Q: What does DFT (r2SCAN) give for Heusler Co2GeZn?
A: The C11 is 263 GPa, the C12 is 149 GPa and the C44 is 109 GPa.

Task: estimate the DFT (r2SCAN) result for CrVW6 (Cmmm).
Answer: C44 164 GPa, C55 131 GPa and C66 130 GPa

Q: What does DFT (r2SCAN) give for Ti3Ru (Immm)?
A: The C11 is 291 GPa, the C12 is 88.5 GPa, the C13 is 101 GPa, the C22 is 267 GPa, the C23 is 98.4 GPa and the C33 is 269 GPa.

Task: estimate the DFT (r2SCAN) result for Mo2O8Zr (Pmn21).
Answer: C44 40.6 GPa, C55 16.2 GPa and C66 27.5 GPa

Q: What does DFT (r2SCAN) give for Ru3Sc3SiSn2 (P-62m)?
A: The C11 is 211 GPa, the C12 is 116 GPa, the C13 is 89.2 GPa, the C33 is 197 GPa and the C44 is 93.6 GPa.

Q: What does DFT (r2SCAN) give for La6O12W (R-3)?
A: The C11 is 204 GPa, the C12 is 105 GPa, the C13 is 87.2 GPa, the C33 is 215 GPa, the C44 is 54.5 GPa and the C14 is -0.2 GPa.

Task: estimate the DFT (r2SCAN) result for OPtZr6 (P-1).
Answer: C24 -17.5 GPa, C25 10.4 GPa, C26 -5.2 GPa, C34 4.6 GPa, C35 2.8 GPa and C36 1.8 GPa

Q: What does DFT (r2SCAN) give for Gd3Lu5O12 (P1)?
A: The C44 is 70.2 GPa, the C55 is 64.0 GPa, the C66 is 63.2 GPa, the C14 is -1.2 GPa, the C15 is -0.7 GPa and the C16 is -0.6 GPa.